DFT results

1. solid Fe(C8H14NO)2 (C8H14NO has SMILES CC([O-])=CC(C)=NC(C)C), molecular crystal, space group Iba2, 4 formula units per primitive cell: rev-vdW-DF2 (remark: this method missed its lab check on differences between like compounds; this functional's sublimation energies depend on the pseudopotentials) subl. enthalpy (298 K) 133.5 kJ/mol